Computed values

## AlScO3 (space group P6_3/mmc, no. 194)
r2SCAN, without spin-orbit coupling, over all directions results
mean electron mass: 1.53 electron masses